Task: estimate the transition-state theory on r2SCAN+rVV10 result for MoCl5 adsorbed on a full inhibitor layer of (dimethylamino)trimethylsilane (bound by SiMe3(NMe2) + H* → SiC3H9* + C2H7N; 0.7 per nm²) on amorphous SiO2 with a methylated surface, used as a model of SiOCH, having 2.8 Si-CH3 and 1.4 OH per square nanometer (1.45 nm² slab cell, gas phase at 10 Pa) (remark: not checked against measurements; one patch of a glass that a learned potential made; the slab may have a lower form; with estimated vibrations).
Answer: log10 θ_eq of the intact molecule at 400 °C, neglecting reactions -9.4